{"compound": "rutile TiO2/HfO2 (101) superlattice", "system": "1 and 1 cation planes in turn, stress-free, space group Pc, the ideal rutile cell's axes, single domain at 0 K and fixed strain", "method": "DFT (PBEsol)", "remark": "the same calculation in r2SCAN+rVV10 missed its lab check; the cell is polar, so this may be a frozen ferroelectric's response; undoped rutile TiO2 comes out much too soft", "permittivity between fields of ±1 MV/cm (normal to the layers)": 51.6, "polarization induced by 1 MV/cm (normal to the layers, in the stiffer sense) [μC/cm²]": 4.47, "energy density stored at 1 MV/cm (normal to the layers, in the stiffer sense) [J/cm³]": 2.23, "polarization induced by 1 MV/cm (normal to the layers, in the softer sense) [μC/cm²]": 4.49, "energy density stored at 1 MV/cm (normal to the layers, in the softer sense) [J/cm³]": 2.23}
{"compound": "TiO2 crystallized in the anatase phase", "system": "(112) film, +2% epitaxial strain, C2/c phase, ideal anatase axes, a ≤ b, monodomain, at constant strain and T = 0 K", "method": "DFT (PBEsol)", "remark": "the same calculation in r2SCAN+rVV10 missed its lab check", "permittivity between fields of ±1 MV/cm (normal to the film)": 52.8, "polarization induced by 1 MV/cm (normal to the film) [μC/cm²]": 4.58, "energy density stored at 1 MV/cm (normal to the film) [J/cm³]": 2.28}
{"compound": "rutile TiO2 with 1 Ca for Ti and 1 O vacancy in 8 formula units", "system": "lowest arrangement found, stress-free, space group Cm, the ideal rutile cell's axes a ≤ b, single domain at 0 K and fixed strain", "method": "r2SCAN+rVV10 with PBEsol's Born charges and ε∞", "remark": "this method missed its lab check; undoped rutile TiO2 comes out much too soft", "permittivity between fields of ±1 MV/cm (along c)": 33.0, "polarization induced by 1 MV/cm (along c, in the stiffer sense) [μC/cm²]": 2.82, "energy density stored at 1 MV/cm (along c, in the stiffer sense) [J/cm³]": 1.40, "polarization induced by 1 MV/cm (along c, in the softer sense) [μC/cm²]": 2.84, "energy density stored at 1 MV/cm (along c, in the softer sense) [J/cm³]": 1.41}
{"compound": "TiO2:Y,Cl (rutile, 1 Y_Ti + 1 Cl_O in 8 f.u.)", "system": "stress-free monoclinic cell (Cm), most stable ordering examined, axes of the rutile prototype with a ≤ b, constant-strain values for one domain at 0 K", "method": "DFT-LDA", "remark": "the same calculation in r2SCAN+rVV10 missed its lab check; the cell is polar, so this may be a frozen ferroelectric's response; undoped rutile TiO2 comes out much too soft", "permittivity between fields of ±1 MV/cm (along a)": 66.5, "polarization induced by 1 MV/cm (along a, in the stiffer sense) [μC/cm²]": 5.78, "energy density stored at 1 MV/cm (along a, in the stiffer sense) [J/cm³]": 2.84, "polarization induced by 1 MV/cm (along a, in the softer sense) [μC/cm²]": 5.82, "energy density stored at 1 MV/cm (along a, in the softer sense) [J/cm³]": 2.81}
{"compound": "BaTiO3 perovskite (2 Y_Ba + 1 Ba vacancy per 8 f.u.)", "system": "lowest arrangement found, stress-free, space group P4mm, pseudocubic axes a ≤ b ≤ c, single domain at 0 K and fixed strain", "method": "DFT-LDA", "remark": "the same calculation in r2SCAN+rVV10 missed its lab check; functionals give different forms of the perovskite cell; the cell is polar, so this may be a frozen ferroelectric's response", "permittivity between fields of ±1 MV/cm (along b)": 55.7, "polarization induced by 1 MV/cm (along b) [μC/cm²]": 4.84, "energy density stored at 1 MV/cm (along b) [J/cm³]": 2.41}
{"compound": "perovskite SrTiO3 with 1 Zr for Ti in 4 formula units", "system": "(001) film at +1% biaxial strain, space group P1, pseudocubic axes a ≤ b, single domain at 0 K and fixed strain", "method": "DFT (PBEsol)", "remark": "the same calculation in r2SCAN+rVV10 missed its lab check; for one orientation of the dopants; the cell is polar, so this may be a frozen ferroelectric's response; omits the quantum motion that keeps real SrTiO3 non-polar", "permittivity between fields of ±1 MV/cm (normal to the film)": 56.7, "polarization induced by 1 MV/cm (normal to the film, in the stiffer sense) [μC/cm²]": 4.08, "energy density stored at 1 MV/cm (normal to the film, in the stiffer sense) [J/cm³]": 1.98}
{"compound": "layered Ruddlesden-Popper perovskite Ba4Sn3O10", "system": "stress-free, space group I4/mmm, the ideal Ruddlesden-Popper cell's axes a ≤ b, single domain at 0 K and fixed strain", "method": "DFT-LDA", "remark": "not checked against measurements", "permittivity between fields of ±1 MV/cm (along b)": 20.5, "polarization induced by 1 MV/cm (along b) [μC/cm²]": 1.73, "energy density stored at 1 MV/cm (along b) [J/cm³]": 0.86}
{"compound": "perovskite modification of BaTiO3", "system": "(110) film clamped to the lattice of SrRuO3, space group Amm2, pseudocubic axes a ≤ b, single domain at 0 K and fixed strain", "method": "DFT (PBEsol)", "remark": "the same calculation in r2SCAN+rVV10 missed its lab check; the cell is polar, so this may be a frozen ferroelectric's response", "permittivity between fields of ±1 MV/cm (normal to the film)": 41.7, "polarization induced by 1 MV/cm (normal to the film, in the stiffer sense) [μC/cm²]": 3.27, "energy density stored at 1 MV/cm (normal to the film, in the stiffer sense) [J/cm³]": 1.58}